Within HSE06 on r2SCAN geometries, an O vacancy (charge +1; the missing O was bonded to 2 Ga and 3 Zn; nearest metals Ga at 1.6 Å, Zn at 2.3 Å, Zn at 2.4 Å, Ga at 2.4 Å and Zn at 2.4 Å) in low-density a-InGaZnO4 model with ρ = 5.53 g·cm⁻³ (remark: not checked against measurements; a learned potential made the glass; this form is never the stable one in HSE06) is found to have a standard deviation of the whole ESR pattern from In, Ga and H hyperfine splittings of 69.5 mT, a standard deviation of the whole ESR pattern from In, Ga and H hyperfine splittings (without the nucleus that adds most) of 15.1 mT and a participation ratio of the spin (as a share of a cell of about 170 atoms) of 0.041.